Compound  Symmetry  System  Theory  Remark  ¹¹⁵In isotropic hyperfine constant [MHz]  Axial component of the ¹¹⁵In hyperfine tensor, (A∥ − a_iso)/2 [MHz]
InGaZnO4  P2/m  interstitial F next to interstitial F, Ga and Zn ordered in rows, charge -1, spin 1/2, about Cs symmetry, nucleus: In with 6 O at 2.14 to 2.24 Å, 3.12 Å from the atom with the most spin  r2SCAN on HSE06 geometries  this charge is never the stable one; the isotropic part lacks core polarization  -12.6  -0.52